Task: estimate the DFT-r2SCAN result for HoPtSn intermetallic (P-62m, No. 189).
Answer: volumetric mass density 12.44 g/cc, formation energy with respect to competing phases -152 meV per atom and total density of states (TDOS) at E<sub>F</sub> 0.28 per eV per atom

Task: estimate the r2SCAN+U result for GdCrTeO<sub>6</sub> (P-31c, No. 163).
Answer: volumetric mass density 6.35 g/cc and formation energy with respect to competing phases -16 meV per atom

Q: What does r2SCAN+rVV10 give for Sc<sub>2</sub>AsTe (R-3m, No. 166)?
A: The volumetric mass density is 5.36 g/cc, the formation energy with respect to competing phases is 38 meV per atom, the cohesion energy is 5.03 eV/atom and the total density of states (TDOS) at E<sub>F</sub> is 0.46 per eV per atom.

Q: What does DFT-r2SCAN give for the yttrium gallium sulfide Y<sub>3</sub>GaS<sub>6</sub> (Cmc2<sub>1</sub>, No. 36)?
A: The volumetric mass density is 3.83 g/cc, the formation energy with respect to competing phases is -8 meV per atom and the cohesion energy is 5.31 eV/atom.

Task: estimate the r2SCAN+rVV10 result for ZrNi4Zn (F-43m).
Answer: volumetric mass density 8.69 g/cc, formation energy with respect to competing phases -22 meV per atom, cohesion energy 4.93 eV/atom and total density of states (TDOS) at E<sub>F</sub> 0.57 per eV per atom

Q: What does r2SCAN+rVV10 give for the potassium silver tantalum sulfide K<sub>2</sub>AgTaS<sub>4</sub> (Fddd, No. 70)?
A: The volumetric mass density is 3.81 g/cc, the formation energy with respect to competing phases is -4 meV per atom and the cohesion energy is 4.39 eV/atom.

Task: estimate the r2SCAN+rVV10 result for the magnesium nickel germanide MgNiGe (Pnma, No. 62).
Answer: volumetric mass density 5.81 g/cc, formation energy with respect to competing phases -7 meV per atom, cohesion energy 3.96 eV/atom and total density of states (TDOS) at E<sub>F</sub> 0.39 per eV per atom

Q: What does r2SCAN+rVV10 give for B19 MgCd?
A: The volumetric mass density is 5.54 g/cc, the formation energy with respect to competing phases is -20 meV per atom, the cohesion energy is 1.67 eV/atom and the total density of states (TDOS) at E<sub>F</sub> is 0.26 per eV per atom.

In experiments on Zr2AlC (P63/mmc), the density is 5.3 g/cm³ (theoretical density from lattice parameters).
Task: estimate the DFT-r2SCAN result for Zr<sub>2</sub>AlC MAX phase (P6<sub>3</sub>/mmc, No. 194).
Answer: volumetric mass density 5.29 g/cc, formation energy with respect to competing phases 47 meV per atom, cohesion energy 6.39 eV/atom and total density of states (TDOS) at E<sub>F</sub> 0.29 per eV per atom

Task: estimate the rev-vdW-DF2 result for the strontium indium sulfide Sr<sub>2</sub>In<sub>2</sub>S<sub>5</sub> (P-3m1, No. 164).
Answer: volumetric mass density 3.84 g/cc and formation energy with respect to competing phases 85 meV per atom

Task: estimate the DFT-r2SCAN result for Fe2TiSi (Fm-3m).
Answer: volumetric mass density 6.94 g/cc, formation energy with respect to competing phases -36 meV per atom and cohesion energy 5.19 eV/atom

Task: estimate the DFT-r2SCAN result for GaThSbO<sub>6</sub> (P312, No. 149).
Answer: volumetric mass density 7.39 g/cc, formation energy with respect to competing phases 21 meV per atom and cohesion energy 5.73 eV/atom